The reaction [C6H5S]* + HfCp(NMe2)3 → NMe2* + [C6H5S]Hf(C5H5)(NMe2)2 (HfCp(NMe2)3 = (cyclopentadienyl)tris(dimethylamido)hafnium) at a full inhibitor layer of benzenethiol (bound by PhSH + NH2* → C6H5S* + NH3; 3.4 per nm²) on amorphous Si₃N₄ with 4.3 NH₂ and 4.3 NH per 100 Å² of surface (1.16 nm² supercell, gas pressure 10 Pa) was studied in transition-state theory on optB88-vdW//r2SCAN+rVV10 (remark: not checked against measurements; from a constrained structure, not a true saddle; its edge-sharing tetrahedra may be unusually reactive; one patch of a glass that a learned potential made; the final products' energy is unknown; the slab has a lower form; with estimated vibrations), where its log10(r_net / s⁻¹) per site at 150 °C, competing reactions neglected equals -61.3, its log10(r_net / s⁻¹) per site at 250 °C, competing reactions neglected equals -50.4 and its log10(r_net / s⁻¹) per site at 350 °C, competing reactions neglected equals -43.0.
A cadmium dopant on an aluminum site (Cd_Al) in α-aluminium oxide (-1 charge state, excluding phonon scattering by free carriers, isotropic average) was studied in PBEsol (partly with r2SCAN force constants) + T-matrix and Boltzmann transport (remark: the same calculation in r2SCAN missed its lab check on dopants that give free carriers; the defect's scattering is probably a little low; may not be converged in the phonon mesh), where its lattice heat conductivity for 1 × 10¹⁷ defects per cubic centimetre at room temperature equals 36.4 W/(m·K), its lattice thermal conductivity κL (300 K, 1e18 defects/cm³) equals 36.2 W/(m·K), its phonon thermal conductivity at room temperature and a defect density of 1 × 10¹⁹ cm⁻³ equals 34.2 W/(m·K), its lattice thermal conductivity at room temperature for a defect concentration of 1 × 10²⁰ cm⁻³ equals 26.1 W/(m·K) and its lattice thermal conductivity (LTC) with 1 × 10^21 defects/cm^3 at room temperature equals 12.5 W/(m·K).
missing oxygen atom in amorphous Ga-Zn oxide with an Ga-to-Zn atomic ratio of 1:2 (realization no. 1 of the 156-atom cell, electron chemical potential at the CBM, atomic reference ½O₂) was studied in r2SCAN (remark: a learned potential made the glass; not checked against measurements), where its site-minimum formation energy, charge +2 equals 2.68 eV and its site-minimum formation energy, charge 0 equals 2.84 eV.
An O atom (bonded to C, and to 3 Mo of the surface) of intact adsorbed hexafluoroacetylacetone (enol) on Mo(110), with half a layer of O in threefold hollows (2×1) (coverage 0.89 per nm²) was studied in PBEsol ΔSCF on r2SCAN+rVV10 geometries (remark: not checked against measurements; at best metastable, as a reacted form is lower), where its core-level O 1s binding-energy shift (relative to O bonded to C in gaseous Hhfac, after adding the adsorbate-free surface's work function) equals -1.40 eV.
Within LAK on r2SCAN geometries, an O atom (neighbours Ga at 1.81 Å (which has 4 O), Zn at 1.90 Å (4 O), Zn at 1.91 Å (4 O); 3.33 Å from the defect) at an O vacancy holding one H (charge +1; as H on metal; the missing O was bonded to 3 In and 1 Zn; nearest metals In at 1.9 Å, Zn at 2.0 Å, In at 2.5 Å, In at 3.1 Å and Zn at 3.5 Å) in amorphous In-Ga-Zn-O (In:Ga:Zn = 4:2:3) (remark: such values missed their lab check; a learned potential made the glass) is found to have a NQCC C_Q for ¹⁷O of 4.29 MHz and a ηQ of 0.85.
The reaction Sr-O + H2O → Sr-OH + H-O of one molecule with one Sr-O bond in non-crystalline SrTiO₃ (one representative site: d(Sr–O) = 2.59 Å, attacked Sr neighbors 7 O, leaving O neighbors 1 Ti + 3 Sr, ∠Sr–O–X = 106°, 110°, 118° from this bond) was studied in r2SCAN+rVV10 (remark: barely checked against measurements; a learned potential made the glass; other bonds change too; probably about 0.2 eV too low, to judge by coupled cluster on molecules; the search is unsure in glasses with a metal; the attacked bond doesn't fully break), where its energy of the activated complex relative to the free gas and the bare glass equals 0.09 eV and its transition-state energy above the molecule's lowest state beside the bond equals 0.35 eV.
Within RPBE-D3//r2SCAN+rVV10, H2S adsorbed on Si0.5Ge0.5(100)-(2×1), with one Cl on each dimer atom (coverage 0.82 per nm², intact) (remark: not checked against measurements; one random arrangement of the alloy) is found to have a binding energy to the surface (negative if bound) of -0.16 eV.
An O atom (bonded to 1 Ga and 2 Zn at 1.84 to 1.92 Å) in amorphous In-Ga-Zn-O (In:Ga:Zn = 1:1:2) (non-defective cell, melt-quench realization 5) was studied in r2SCAN with semicore states (remark: such values missed their lab check; a learned potential made the glass), where its NQCC C_Q for ¹⁷O equals 5.44 MHz.
an isolated pair of neutral Co and Sn atoms (lowest electronic state found, spin-unrestricted) was studied in scalar-relativistic ωB97M-V (remark: unlike r2SCAN's), where its number of spin-up minus spin-down electrons with the atoms 0.5 Å apart equals 1, its number of spin-up minus spin-down electrons with the atoms 0.7 Å apart equals 1 and its number of spin-up minus spin-down electrons with the atoms 1.2 Å apart equals 3.
Within HSE06 on r2SCAN+rVV10 geometries, ZrO₂ (polar orthorhombic Pca2₁) doped with Sc on 6.25% of the cation sublattice and charge-balanced by vacancies on 1.56% of O sites ((001) film, 0% biaxial strain, Zr₃₀Sc₂O₆₃ SQS cell, homogeneous polarization switching with polar and spacer layers interchanged) (remark: not checked against measurements) is found to have a switching barrier Eb of 34.5 meV per formula unit.
Within HSE06 (partly with r2SCAN force constants) + T-matrix and Boltzmann transport, Cu on In's site in zinc-blende InP (F-43m) (charge -2, no free-carrier scattering, 1e20 defects/cm³) (remark: the same calculation in r2SCAN missed its lab check on dopants that give free carriers; the defect's scattering is probably a little low; the change in the bonds probably reaches beyond the atoms calculated) is found to have a decrease in the lattice contribution to the thermal conductivity at room temperature of 37 % and an additional thermal resistivity at room temperature of 8.2 m K/kW.
nitrogen substituting for oxygen in amorphous Ga₂O₃ (O site, d(Ga–O) = 1.79, 1.86, 1.98 Å in the defect-free cell) was studied in HISS (remark: a learned potential made the glass; not checked against measurements, and a related check on crystals missed; a single hole may be bound too weakly; one site in one model), where its effective correlation energy U equals 1.42 eV.
Within r2SCAN, a germanium dopant on a boron site (Ge_B) in Al₇BN₈ (Cm) (alloy with ordered site occupancies) (remark: this charge state isn't settled) is found to have a dNN(Ge–N) at q = +1 of 1.88 Å, a magnitude of the Ge displacement from its lattice site for defect charge +1 of 0.05 Å, a dNN(Ge–N) at q = 0 of 1.98 Å, a magnitude of the Ge displacement from its lattice site for defect charge 0 of 0.09 Å, a dNN(Ge–N) at q = -1 of 1.98 Å and a magnitude of the Ge displacement from its lattice site for defect charge -1 of 0.14 Å.
Within HSE06 on r2SCAN geometries, an O atom (bonded to 2 In and 2 Zn; 2.93 Å from the defect) at an O vacancy holding two H (charge 0; as two H on metals; the missing O was bonded to 1 In and 3 Zn; nearest metals Zn at 2.1 Å, Zn at 2.1 Å, Zn at 2.3 Å, In at 2.3 Å and Zn at 3.2 Å) in amorphous In-Zn-O with In:Zn = 1:3 (remark: such values missed their lab check; a learned potential made the glass) is found to have a NQCC C_Q for ¹⁷O of -1.10 MHz.
Within RPBE//rev-vdW-DF2, the elementary step C₂H₆* → C₂H₅* + H* on the Si-terminated (210) surface of TiSi (cell with b < c < a) (remark: not checked against measurements) is found to have a reaction energy relative to isolated adsorbed species, without coadsorbate interactions of 0.73 eV.
delta-Pd₂Al₃ was studied in RPBE (remark: not checked against measurements), where its (ρ₀λ)_a, constant mean free path equals 12.8 ×10⁻¹⁶ Ω m², its resistivity–mean free path product for transport along c, constant-λ approximation equals 18.7 ×10⁻¹⁶ Ω m² and its directionally averaged resistivity–mean free path product, constant-λ approximation equals 14.3 ×10⁻¹⁶ Ω m².
An O atom (bonded to 1 In, 1 Ga and 2 Zn at 1.85 to 2.21 Å) in a-InGaZnO₄ (cooling rate 3 K/ps) (non-defective cell, melt-quench realization 1) was studied in r2SCAN with semicore states (remark: such values missed their lab check; a learned potential made the glass), where its NQCC C_Q for ¹⁷O equals 3.22 MHz.
Within RPBE//rev-vdW-DF2, CH₃CH₂CH₃ adsorbed at the Ru/Si-terminated (110) face of CsCl-type RuSi (remark: the same calculation in rev-vdW-DF2 missed its lab check) is found to have a ΔE_ads (negative for stable adsorption) of 0.21 eV and an energy of formation from CH₄(g) and H₂(g) of 1.81 eV.
An oxygen interstitial (Oᵢ) in wurtzite aluminum nitride (charge 0, atom: N with 1 O at 1.47 Å and 3 Al at 1.84 to 2.00 Å, 1.5 Å from the defect) was studied in r2SCAN ΔSCF (remark: such values missed their lab check), where its N 1s core-level shift relative to the perfect crystal equals 1.38 eV, its N 1s BE shift due to initial-state effects, relative to the perfect lattice equals 1.22 eV and its ΔEB(N 1s) due to final-state effects (vs. the pristine host) equals 0.16 eV.
the reaction HiPr-amd* → iPr-amd* + H* on Al/Co-terminated CoAl(110) (HiPr-amd: N,N'-diisopropylacetamidine, iPr-amd: N,N'-diisopropylacetamidinate) was studied in optB88-vdW//rev-vdW-DF2 (remark: the same calculation in rev-vdW-DF2 missed its lab check; the program warned about an electronic state), where its forward barrier Ea,fwd, referenced to the adsorbed reactant equals 0.69 eV.
Ir(cyclo[CCHCHCHCH]) adsorbed on Al/Ir-terminated IrAl(110) was studied in rev-vdW-DF2, where its shortest Ir_ads–Ir_surf distance equals 2.45 Å, its nearest-neighbour Ir_ads–Al_surf distance equals 2.56 Å, its nearest-neighbour C_ads–Ir_surf distance equals 2.06 Å, its longest Ir-C bond length in the adsorbate equals 2.26 Å and its maximum C–C bond distance in the adsorbate equals 1.47 Å.
SiF4 adsorbed on Si-terminated ZrSi2(021) (axes c < a < b) was studied in optB88-vdW//rev-vdW-DF2 (remark: the same calculation in rev-vdW-DF2 missed its lab check), where its ΔE_ads (negative for stable adsorption) equals -0.28 eV and its ΔEf (vs. HF(g), SiH₄(g), H₂(g)) equals -5.64 eV.
W (Im-3m) (in tension along [110], other stresses relaxed) was studied in r2SCAN, where its lateral strain ε_lat parallel to [001] at 1% axial extension equals -0.2 %, its lateral strain ε_lat parallel to [001] at 2.5% axial extension equals -0.5 %, its lateral strain ε_lat parallel to [001] at 5% axial extension equals -1.0 %, its lateral strain ε_lat parallel to [001] at 7.5% axial extension equals -1.4 %, its lateral strain ε_lat parallel to [001] at 10% axial extension equals -1.9 % and its lateral strain ε_lat parallel to [001] at 12.5% axial extension equals -2.4 %.
Within r2SCAN+rVV10//rev-vdW-DF2, the sublimation 1/2 Ga2(NiPr2)2H4(s) → GaC6H16N(g) (molecular crystal, space group C2/c, 2 formula units per primitive cell, hypothetical packing copied from the Al analogue) (remark: the same calculation in rev-vdW-DF2 missed its lab check on differences between like compounds) is found to have a sublimation energy at 0 K without ZPE of 137.0 kJ/mol and a ΔH_subl at T = 298 K of 130.4 kJ/mol.
AlMe2(OiPr) adsorbed on Si(100)-(2×1), with one H on each dimer atom (coverage 0.85 per nm², reacted: its O on 1 Si, its Al on 1 Si, inserted into a surface bond, and in the surface 1 Si-Si bond opened) was studied in ωB97M-V//r2SCAN+rVV10 (remark: not checked against measurements; counts from the monomer, though the vapour can be largely dimers; other products may be lower), where its adsorption energy of the reacted state relative to the gas-phase molecule (negative if exothermic) equals -1.16 eV.
Within r2SCAN, In/Ta co-doped tetragonal ZrO₂ (P42/nmc) with 6.25% In and 6.25% Ta on the cation sites (zero external stress, random alloy modelled by one Zr₂₈In₂Ta₂O₆₄ SQS) (remark: not checked against measurements) is found to have a smallest of the three pseudocubic lattice parameters of 5.090 Å, a length of the middle pseudocubic axis of 5.092 Å and a longest pseudocubic axis of 5.246 Å.
the gas-phase reaction NbBr3 → NbBr2 + Br was studied in r2SCAN+rVV10//PBE0-D3(BJ) (remark: not checked against measurements), where its enthalpy of reaction at 298 K equals 367.3 kJ/mol.
A vacancy of O in HfO2 (Pca21) (charge +1, spin 1/2, on the O site with 3 Hf at a mean 2.10 Å, about C1 symmetry, nucleus: O with 3 Hf at 2.05 to 2.14 Å, 3.24 Å from the atom with the most spin, mean of 2 alike) was studied in HSE06 (remark: the electron may be partly the host's own), where its net p-electron spin within the atom's projector augmented-wave sphere equals 0.016 electrons.
the gas-phase dissociative ionization e⁻ + iPr → C3H6⁺ + H + 2 e⁻ (parent molecule: isopropyl radical) was studied in r2SCAN-D4//ωB97X-D3(BJ) (remark: not checked against measurements), where its thermochemical threshold at 0 K equals 11.06 eV.
Within r2SCAN, CaCu5-type YCu5 (P6/mmm) (remark: not checked against measurements) is found to have a spin-summed Fermi surface area of 31.9 Å⁻², a ⟨vF⟩ of 7.19 ×10⁵ m/s and a density of states at the Fermi level of 0.428 states/(eV atom).
Within rev-vdW-DF2, the surface reaction CH₂CCH_ads → CH₂C_ads + CH_ads at the Al/Rh-terminated (110) surface of RhAl (remark: this method missed its lab check) is found to have a forward barrier Ea,fwd, referenced to the adsorbed reactant of 1.76 eV.
gaseous IrCl3 was studied in ωB97M-V//ωB97X-D3(BJ) (remark: strong spin-orbit coupling is left out), where its singlet–triplet splitting E(S) − E(T) equals 14.1 kJ/mol.